Simulation summary

formula	space group	case	method	theoretical band gap [eV]
Mg3Se2Te	P-3m1	-	HSEsol	1.15
Ge2SiN4	P2_1/m	+3% (001) biaxial strain	HSE06@PBE	4.09
SnGeSi6	P-42m	ε_[110] = +2.25%, uniaxial	WC	0.15
Zn4SnSiO8	I-4	using the Zn4GeSiO8 cell parameters	PBEsol	1.88
orthorhombic perovskite BaPbO3	-	under uniaxial strain of -1.5% in the [100] direction, other dimensions fixed	r2SCAN	0.29
SnSiO4	Cmmm	-	HSE06@PBE	3.66
Mg3ZnO4	Imm2	+2% uniaxial strain along [100]	PBE	2.37
SiGeN2O	P2_1	+2% (100) biaxial strain	GW (G0W0@PBE)	5.67